Computed values

[PBE] FeCo (Pm-3m) (remark: doubtful): density of states within about 0.4 eV of the Fermi level = 0.784 states/eV per atom, spin polarisation near the Fermi level = -60.13 %
[PBEsol] Ba2LiOsO6(110) (Fm-3m, #225), slab thickness = 11.4 Å: surface energy = 0.68 J/m2